Within DFT-r2SCAN, Pd3PtCu3 (R-3) is found to have a Cu NQCC (absolute value) of 7.96 MHz and a highest Cu NQR frequency of 4.10 MHz. Within DFT-r2SCAN, Zr5Ir6In (Immm) is found to have a zz component of the In electric-field-gradient tensor in its principal axis system of 4.89 ×10²¹ V/m², an indium electric field gradient (EFG) asymmetry parameter of 0.68, an In NQCC (absolute value) of 91.3 MHz and a highest In NQR frequency of 14.6 MHz. Sr2Sn2Bi (P4/mbm) was studied in r²SCAN+rVV10, where its C11 equals 59.6 GPa, its C12 equals 46.5 GPa, its C13 equals 20.2 GPa, its C33 equals 75.9 GPa, its C44 equals 24.3 GPa and its C66 equals 24.4 GPa. Ta2Te2Se (C2/m) was studied in r²SCAN+rVV10, where its unscreened Drude ħω_p equals 2.41 eV, its unscreened plasma energy (minimum over polarisation directions) equals 0.76 eV, its position of the lowest plasmon resonance equals 19.34 eV, its solar absorptance at zero transmittance equals 61 %, its luminous transmittance T_lum for a 10 nm thin film equals 36 % and its width of the energy range where the principal components of Re ε differ in sign equals 0.39 eV. Rb2AuI5 (I4mm) was studied in r²SCAN+rVV10, where its electron effective mass for density of states calculations equals 0.63 m₀, its CB effective density of states at 300 K equals 1.3e+19 cm⁻³, its energy separation between the two lowest conduction bands equals 2.55 eV, its effective mass of holes equals 0.26 m₀, its density-of-states mass m_d* for holes equals 1.5 m₀ and its effective valence band density of states (300 K) equals 4.4e+19 cm⁻³. NaBa2LaF8 (I-4m2) was studied in DFT-r2SCAN, where its electron effective mass for density of states calculations equals 23 m₀, its CB effective density of states at 300 K equals 2.7e+21 cm⁻³, its energy separation between the two lowest conduction bands equals 0.01 eV, its effective mass of holes equals 8.8 m₀, its density-of-states mass m_d* for holes equals 17 m₀ and its effective valence band density of states (300 K) equals 1.8e+21 cm⁻³. Within r²SCAN+rVV10, Rb2AgNbS4 (Fddd) is found to have an average Bader charge of Rb of 0.84 e, an average Bader charge of Ag of 0.32 e, an average Bader charge of Nb of 1.86 e and an average Bader charge of S of -0.96 e. Within DFT-r2SCAN, ZrTi5Zn4 (P4/mmm) is found to have a L* value of 79, a CIELAB a* of 1, a CIELAB b* of 1 and a CIE 1976 a,b chroma of 1. Within DFT-r2SCAN, CoIrSb2 (P-3m1) is found to have a Sb NQCC (absolute value) of 97.2 MHz and a highest Sb NQR frequency of 29.1 MHz. NbSiAs (P4/nmm) was studied in DFT-r2SCAN, where its mean ε2 over 800–2500 nm (interband only, no Drude term) equals 20. LiYbS2 (lithium ytterbium sulfide) (R-3m) was studied in DFT-HSE06, where its calculated energy band gap equals 2.23 eV. Within r²SCAN+U, A-site-ordered spinel LiFeCr4O8 is found to have an E_f of -2.29 eV atom⁻¹. Within DFT-r2SCAN, Ta3Mo4Cr (P4/mmm) is found to have a real part of the dielectric function at 633 nm of -3.7 and an absorptive part ε_2 of the complex permittivity for 633 nm light of 27. Within r²SCAN+rVV10, C20H8S2 (P21/c) is found to have a hole effective mass along b of 0.86 m₀. Within r²SCAN+rVV10, KSbSe2 (P-1) is found to have a C45 of -0.4 GPa, a C46 of -2.4 GPa and a C56 of -0.3 GPa. ScRuIrAl (F-43m) was studied in DFT-r2SCAN, where its interband contribution to ε_2 at 0.5 eV equals 59, its interband contribution to ε_2 at 0.75 eV equals 28, its interband contribution to ε_2 at 1 eV equals 15, its interband contribution to ε_2 at 1.25 eV equals 7.3, its interband contribution to ε_2 at 1.5 eV equals 10 and its interband contribution to ε_2 at 2 eV equals 17.